[HSEsol] TiV5 in C2/m, (110) facet, 7.3 Å thick: average DOS within approximately ±0.2 eV of the Fermi level = 0.696 states/eV per atom
[optB88-vdW] MoPt3Pd3 in P63/m, (0001) facet, 11.2 Å thick: average DOS within approximately ±0.2 eV of the Fermi level = 0.874 states/eV per atom